CdZn2O3 (Cc) by strained cells' stresses (r2SCAN) => longitudinal modulus CL as entered in AMSET 174 GPa
Mg2ZrO4 (C2/m) by r2SCANh => heat of formation -3.23 eV atom⁻¹
Na4CuO3 (Cc) by r2SCAN+U => Λ50 (r2SCAN+U phonon BTE, 300 K) 1.4 nm, four-phonon scattering fraction for heat-carrying modes at 300 K from the Boltzmann transport equation with r2SCAN+U 29.4 %
HfNbC2 (R-3m) by r2SCAN meta-GGA => crystal density 10.38 g/cm³, signed distance to the hull of all other phases (positive above) -6 meV per atom, crystal binding energy relative to isolated atoms 7.90 eV atom⁻¹, DOS at EF 0.31 per eV per atom